| formula | space group | system | theory | remark | result |
|---|---|---|---|---|---|
| C18H8S4 | P2_1/c | - | revTPSS | doubtful: it includes the strain energy of another functional's geometry | energy of formation 0.04 eV per atom |
| Sn4Ti2SrBaO12 | I4mm | - | GGA-PBEsol | doubtful | mean electron mass 0.73 electron masses |
| PbTeWO6 | P3 | - | MS2 | - | mean electron mass 0.92 electron masses |
| CuIn5 | P4/mmm | -1.5% biaxial strain in the (100) plane | PET-MAD-S 1.6 (machine-learned potential) | - | energy relative to the unstrained cell 1.252 meV/atom; mean in-plane stress, positive in tension -0.498 GPa |
| Mn2Zr | Fd-3m | - | MACE-MPA-0 (machine-learned potential) | - | volume 14.7 Å³ per atom |
| AlLi2Ba | Cmcm | - | MACE-MPA-0 (machine-learned potential) | - | shear modulus (Hill average) 9.14 GPa; Young's modulus (Hill average) 23.59 GPa; Poisson's ratio (Hill average) 0.290; longitudinal speed of sound in a polycrystal 3.445 km/s; transverse speed of sound in a polycrystal 1.874 km/s; elastic Debye temperature 204.0 K |
| HgZnRu2Cr | Pmmn | - | PET-OMat-S (machine-learned potential) | - | lowest optical phonon at the zone centre (negative if imaginary) -44.94 cm⁻¹ |
| SnZrO4 | Pmmm | - | r2SCAN meta-GGA | - | volume 12.5 Å³ per atom |